Calculated properties

Calculations on gaseous WClBr (name: bromochlorotungsten) with binary-encounter-Bethe (BEB) theory on Hartree-Fock orbitals with an ωB97M-V threshold (remark: not checked against measurements; Hartree-Fock's electronic state may differ from DFT's; a ground state's spin is unsure) yield a total EI cross section (10 eV) of 0.169 Å², a total EI cross section (12 eV) of 0.618 Å², a total EI cross section (15 eV) of 2.46 Å², a total EI cross section (20 eV) of 5.63 Å², a total EI cross section (30 eV) of 9.28 Å² and a total EI cross section (50 eV) of 11.8 Å².
With r2SCAN+rVV10, we obtain for an O atom (in ClMoO2; bonded to Mo) of the adsorbed product of the step MoO2Cl2 → MoO2Cl* + Cl* on clean AlN(10-10) surface (surface coverage 1.08 nm⁻²) (remark: the product may have lower forms) an oxygen–molybdenum bond length of 1.67 Å and a z coordinate relative to the highest non-hydrogen atom of the slab without adsorbate of 2.6 Å.
Calculations on interstitial O in amorphous In-Ga oxide (In:Ga = 2:1) (at a site where it rests at charge 0 as a peroxide ion, with O bonded to Ga at 2.02 Å, Ga at 2.02 Å, In at 2.30 Å, and O bonded to In at 2.20 Å, In at 2.21 Å) with HISS (remark: a learned potential made the glass; not checked against measurements, and a related check on crystals missed; a single hole may be bound too weakly; one site in one model) yield a (0/−) level's depth below the conduction band minimum of 0.60 eV, a (−/2−) level's depth below the conduction band minimum of 1.71 eV, a (0/−) level relative to the valence band maximum of 2.77 eV and a (−/2−) level relative to the valence band maximum of 1.66 eV.
Calculations on the aqueous cleavage of the Si-As bond of SiH2(OH)-AsH2 (a cluster model of arsenic-doped silicon) by HF2⁻ (3 added explicit waters, c(etchant) = 1 mol/L, along the associative path) with ωB97M-V/SMD//B3LYP-D4 (remark: this method missed its lab check; the change with temperature is unreliable) yield a maximum Gibbs energy rise from the reactants or any minimum to a later transition state at 80 °C of 53.1 kJ/mol and a log10 of the per-bond transition state theory rate in s⁻¹ at 80 °C in 1 M etchant of 5.0.
Calculations on the reaction HfCl3* → HfCl2* + Cl* (further dissociation; following HfCl4 → HfCl3* + Cl*; the grafted Hf is bonded to three O of the surface) on clean α-Al$_{2}$O$_{3}$(0001) surface (cell cross-section 1.37 nm² parallel to the surface) with rev-vdW-DF2//r2SCAN+rVV10 (remark: not checked against measurements; the initial surface has a lower form) yield a reaction energy of 0.98 eV and a best-site reaction energy to the product, among the sites sampled of -0.72 eV.
Calculations on nitrogen at the oxygen position in ZnGaInO$_{4}$ (P2/m) (Ga and Zn ordered in rows, charge +1, spin 1, on the O site with 2 Ga and 2 Zn at a mean 1.99 Å, about Cs symmetry, nucleus: Ga with 4 O at 1.87 to 2.19 Å and 1 N at 1.95 Å, 1.95 Å from the atom with the most spin) with DD-PBE0 on HSE06 geometries (remark: this charge is never the stable one; the isotropic part lacks core polarization) yield a gallium-69 contact hyperfine constant of -84.7 MHz and an axial hyperfine coupling constant b of ⁶⁹Ga (with A∥ = a + 2b) of 1.11 MHz.
Calculations on a short-circuited Al(110)/wurtzite AlN(0001)/Al(110) capacitor (8 cation layers thick, fcc Al strained to match the film, abrupt interfaces, single domain) with RPBE on r2SCAN+rVV10 geometries (remark: the same calculation in HSE06 missed its lab check) yield an n-type Schottky barrier with polarisation pointing away from the interface of 2.08 eV, a Φ$_{n}$ (P pointing toward the interface) of 2.12 eV, a Φ$_{p}$ (P pointing away from the interface) of 2.26 eV and a p-type SBH (polarization into the interface) of 2.22 eV.
With r2SCAN-D4/SMD//B3LYP-D4, we obtain for Ge–H bond cleavage in the germanium cluster model GeH(GeH$_{3}$)$_{2}$-H by HF$_{2}$⁻ in aqueous solution (direct mechanism with no adduct intermediate, 4 additional explicit waters, etchant concentration 1 mol/L) (remark: this method missed its lab check; the change with temperature is unreliable; ωB97M-V's barriers for Ge and SiGe are far above those from measured etch rates) a log10 of the per-bond transition state theory rate in s⁻¹ at 80 °C in 1 M etchant of -6.7.
Calculations on the reaction [C5H7O2]* + MoO2Cl2 → Cl* + [C5H7O2]MoO2Cl* at a full inhibitor layer of acetylacetone (enol) (bound by Hacac + OH* → C5H7O2* + H2O; 0.7 per nm²) on methylated a-SiO$_{2}$ (SiOCH model) with 2.8 Si-CH$_{3}$ and 1.4 OH per nm² (1.45 nm² slab cell, gas phase at 10 Pa) with transition-state theory on ωB97M-V//r2SCAN+rVV10 (remark: not checked against measurements; from a constrained structure, not a true saddle; one patch of a glass that a learned potential made; the slab may have a lower form; with estimated vibrations) yield a log10(k/s⁻¹) from the adsorbed state at 400 °C of -3.0.
Calculations on substitutional H (H_Rh) in the off-centre configuration in AlRh (Pm-3m) with r²SCAN (remark: not checked against measurements) yield a formation energy above that of the most favorable H site, at the Rh-rich extreme where the formation energy of a native defect falls to zero of 1.72 eV, a formation energy above that of the most favorable H site, at the Al-rich extreme where the formation energy of a native defect falls to zero of 0.00 eV and an E$_{f}$ − E$_{f}$,min for H sites at mid-range chemical potentials of 0.09 eV.
Calculations on the CH$_{2}$C(CH)O adsorbate on Ru(10-11) with RPBE//rev-vdW-DF2 (remark: the same calculation in rev-vdW-DF2 missed its lab check) yield a ΔE$_{form}$ with CH$_{4}$, H$_{2}$O and H$_{2}$ gases as the energy reference of 3.88 eV.
With LAK + Landauer transport, we obtain for the asymmetric 44.4° grain boundary (1 -11 5)/(-1 -1 1) (Σ21) in fcc Al (remark: the same calculation in r2SCAN missed its lab check) a specific resistance of 0.353 fΩ m², an average reflection probability R for electrons incident from the (1 -11 5) grain of 33.1 %, an average reflection probability R for electrons incident from the (-1 -1 1) grain of 32.3 % and an area-normalised Landauer conductance, G/A of 0.9266 ×10¹⁵ S/m².
With optB88-vdW//r2SCAN+rVV10, we obtain for the reaction Ru(tmm)(CO)3 → C7H5O3Ru* + H* (by C-H scission; Ru(tmm)(CO)3 = tricarbonyl(trimethylenemethane)ruthenium) on clean cobalt (0001) surface (cell footprint 0.84 nm²) (remark: r2SCAN+rVV10 missed its lab check on barriers; the adsorbed molecule has a nearly broken bond) a barrier height measured from the adsorbed state of 0.58 eV.
Calculations on an O vacancy near the interface of amorphous ZrO2 on amorphous Al2O3 (0.3 Å into the amorphous Al2O3 from interface 2, at a site bonded to 1 Al + 2 Zr) with r²SCAN (remark: one site in one model; a metastable level in HSE06; the same calculation in HSE06 missed its lab check) yield a (+1/0) charge transition level above the VBM of amorphous ZrO$_{2}$ of 2.83 eV.
With a mean-field microkinetic model on rev-vdW-DF2 (worse than guessing on published processes), we obtain for thermal-mode ALD Mo on Mo(110) (precursor: MoOF$_{4}$, co-reactant: SiH$_{4}$) (doses: 10 Pa for 2 s then 100 Pa for 10 s, with 5 s purges) (remark: this model missed its lab check; some by-products' volatility is assumed; by-products leave only because the model's crowding weakens their binding; self-limited growth) a net growth per cycle (GPC) of Mo at 200 °C of 5.4 atoms/nm², a net growth per cycle (GPC) of Mo at 300 °C of 7.7 atoms/nm² and a net growth per cycle (GPC) of Mo at 400 °C of 9.8 atoms/nm².
Calculations on wurtzite AlN doped with O (6.25% of anion sites), charge-compensated by cation vacancies (2.08% of cation sites) (Al$_{47}$N$_{45}$O$_{3}$ cell relaxed to zero stress, spatially uniform P reversal passing through the layered hexagonal configuration) with LDA (remark: the same calculation in r2SCAN+rVV10 missed its lab check; real films switch at far lower fields) yield an intrinsic switching field from the maximum slope of the energy path, forward of 26.8 MV/cm and an intrinsic coercive field from the maximum slope of the switching path, backward of 26.8 MV/cm.
Calculations on gaseous GaMe2(iPr) (name: isopropyldimethylgallium) with ωB97X-D3(BJ) yield a minimum center–ligand bond length r(Ga–C) of 1.973 Å, a longest centre–ligand distance r$_{max}$(Ga–C) of 1.985 Å, a smallest ∠(C–Ga–C) of 119 deg and a widest C–Ga–C angle of 122 deg.
Calculations on a 4-layer stack of WSe2 in AbA BcB CbC BaB stacking (sites lettered from the bottom, anions in capitals) with optB86b-vdW (remark: not checked against measurements) yield a perpendicular separation of neighbouring atomic planes across the gap between layers 1 and 2 from the bottom of 3.199 Å, a perpendicular separation of neighbouring atomic planes across the gap between layers 2 and 3 from the bottom of 3.190 Å and a perpendicular separation of neighbouring atomic planes across the gap between layers 3 and 4 from the bottom of 3.200 Å.
Calculations on Ta migration by the vacancy mechanism in HfN (Fm-3m) (on Hf's site, paired with a vacancy of Hf, rich limits set by the pure elements or spontaneous vacancies, ignoring other compounds) with RPBE on r2SCAN geometries (remark: the same calculation in r2SCAN missed its lab check; diffusion in real samples may be far faster) yield an activation energy for diffusion including vacancy formation in the hafnium-rich limit of 5.01 eV and an activation energy for diffusion including vacancy formation in the nitrogen-rich limit of 4.24 eV.
Calculations on the mean line of the regular In atoms inside the In0.5Al0.5As in a stack of pseudomorphic In0.5Al0.5As on In0.5Ga0.5As(001) with HSE06 ΔSCF (remark: one small model of the interface; the alloy is an ordered stand-in; includes this model's interface dipole) yield a ΔBE(In 3d) vs. the In$_{0.5}$Ga$_{0.5}$As interior mean of 0.08 eV.
With HSE06 on r2SCAN+rVV10 geometries, we obtain for polar orthorhombic (Pca21) Hf0.5Zr0.5O2 with Sc on 6.25% of the cation sites, compensating vacancies on 1.56% of the O sites and uncompensated vacancies on 3.12% of the O sites (stress-free, one quasi-random Hf15Zr15Sc2O61 cell, uniform polarization reversal through the tetragonal structure) (remark: not checked against measurements) an energy barrier to polarisation reversal, ΔE$_{b}$ of 44.0 meV per formula unit.
Calculations on an In atom (bonded to 6 O at 2.11 to 2.28 Å) in amorphous phase of In-Ga-Zn-O with 1:3:2 cation stoichiometry (pristine, quenched model 5) with r2SCAN with semicore states (remark: such values missed their lab check, which had only other elements; a learned potential made the glass) yield a ¹¹⁵In quadrupole coupling C_Q (eQV_zz/h) of 132 MHz.
Calculations on one H2O molecule in amorphous Sc2O3 (at one cell's lowest site, centred 1.94 Å from the nearest atom of the undisturbed glass, closest contact H to O 1.34 Å) with r2SCAN on r2SCAN+rVV10 geometries (remark: not checked against measurements; a learned potential made the glass; for the intact gas, which may also react with the glass) yield an insertion energy (from the gas phase, negative when bound) of 0.09 eV.
Calculations on a Zn atom (bonded to 4 O; 2.49 Å from the defect) at interstitial H (charge -1; as H on metal; nearest metals Ga at 1.9 Å, In at 2.0 Å, Zn at 2.5 Å, In at 3.0 Å and In at 3.1 Å) in amorphous phase of In-Ga-Zn-O with 2:1:1 cation stoichiometry with r²SCAN (remark: such values missed their lab check; a learned potential made the glass; usually not the lowest form at this charge) yield a nuclear quadrupole coupling constant C_Q of ⁶⁷Zn of 30.9 MHz and a quadrupole asymmetry parameter η of 0.44.
With ωB97M-V//ωB97X-D3(BJ), we obtain for the formation of the GeI$_{2}$⁺/H⁻ ion pair in electron collisions with free GeHI$_{2}$ molecules (remark: not checked against measurements) a thermochemical threshold E$_{th}$(0 K) of 9.69 eV.
With PBEsol, we obtain for iron at the indium position in bixbyite In$_{2}$O$_{3}$ (S$_{6}$ In site, q = 0, 5 unpaired spins) an on-site force constant of Fe along the softest direction of 6.2 eV/Å², an intermediate principal value of the onsite force-constant tensor Φ$_{ii}$ of the iron atom of 10.6 eV/Å² and a maximum principal value of the onsite force-constant tensor Φ$_{ii}$ of the iron atom of 10.6 eV/Å².
Calculations on orthorhombic (oIII, Pca2_1) Hf$_{0.5}$Zr$_{0.5}$O$_{2}$ with 6.25% of its oxygen sites left vacant without charge compensation (0 GPa, Hf$_{16}$Zr$_{16}$O$_{60}$ quasirandom supercell, single configuration, single domain, 1-axis on the long axis, 3-axis on the polarization vector as defined from cubic fluorite) with LDA (remark: not checked against measurements) yield a piezoelectric coefficient e$_{33}$ of -2.40 C m⁻², a piezoelectric coefficient e$_{31}$ of -1.04 C m⁻², a piezoelectric coefficient e$_{32}$ of -1.45 C m⁻², a piezoelectric coefficient e$_{15}$ of -0.15 C m⁻² and a piezoelectric coefficient e$_{24}$ of 0.72 C m⁻².
Calculations on polar orthorhombic (Pca21) Hf0.5Zr0.5O2 with Ta on 6.25% of the cation sites and N on 3.12% of the anion sites (stress-free, one quasi-random Hf15Zr15Ta2O62N2 cell, uniform polarization reversal through the tetragonal structure) with r2SCAN+rVV10 (remark: not checked against measurements) yield an energy barrier to polarisation reversal, ΔE$_{b}$ of 60.0 meV per formula unit, an energy offset of the reversed-polarization state from the starting state, without dopant migration of -1.1 meV per formula unit and a half the switched polarization along c of 53.5 μC/cm2.
Calculations on aluminum at the carbon position in 4H-SiC (at the 2b Wyckoff position with 4 Si nearest neighbours, average distance 1.88 Å) with HSE06 (remark: this charge state isn't settled) yield a d$_{min}$(Al–C), q = +5 of 1.97 Å, a magnitude of the Al displacement from its lattice site for defect charge +5 of 1.61 Å, a d$_{min}$(Al–C), q = +4 of 2.00 Å, a magnitude of the Al displacement from its lattice site for defect charge +4 of 1.55 Å, a d$_{min}$(Al–C), q = +3 of 2.06 Å and a magnitude of the Al displacement from its lattice site for defect charge +3 of 1.44 Å.
Calculations on Ta at the Σ11 (113)[1-10] symmetric tilt grain boundary of fcc Cu (solute coverage of one atom per 0.85 nm²) with r²SCAN (remark: only its sign was checked against measurements) yield a Rice-Wang ΔW$_{sep}$ per solute, most favorable free-surface site on either side of the fracture (< 0 embrittling) of -0.02 eV and a ΔW$_{sep}$ per unit area with the solute on its preferred fracture surface, at the most stable site of 0.00 J m⁻².
With rev-vdW-DF2 on r2SCAN+rVV10 geometries, we obtain for the reaction Si-O + H2 → Si-H + H-O of one molecule with one Si-O bond in organosilicate glass (SiCOH) with CH3/Si = 1/3 (Si$_{30}$C$_{10}$O$_{55}$H$_{30}$ model) (scission of a representative 1.61 Å bond, with 4 O around the attacked silicon and 2 Si subtending 142° at the leaving oxygen) (remark: not checked against measurements; the glass is a bond-switching model) a pre-reaction complex (PRC) formation energy from the free gas molecule and the empty glass host of -0.11 eV.
With r2SCAN+rVV10//rev-vdW-DF2, we obtain for OH_ads → H_ads + O_ads on the (111) surface of iridium (remark: not checked against measurements) a Δ$_{r}$E for separately adsorbed species of -0.29 eV.